DFT results

compound  space group  case  functional  E_form [eV per atom]  experiment
ThNi₃Pt₂  P6/mmm  -  r2SCAN  -0.6  -
lutetium oxide (Lu₂O₃)  Pnma  NSP calculation  HSE06  -3.6  Lu2O3 (C-type, Ia-3): formation enthalpy -1878 kJ/mol
LaCo₅H₃  Amm2  -  r2SCAN  0.0  -
tetragonal thallium indium ditelluride  I4/mcm  -  r2SCAN  -0.5  -